Computed values

Ga4Se3S (space group Cm) (Cm configuration, 50% heteroatomic pairs) was studied in rVV10, where its total energy minus that of the Cm configuration in which 39% of pairs are unlike equals -1.520 meV per atom.